Calculated properties

According to AM05, MnPt2Ni9 (P-3m1) has a net spin moment of 0.8 μ_B/atom.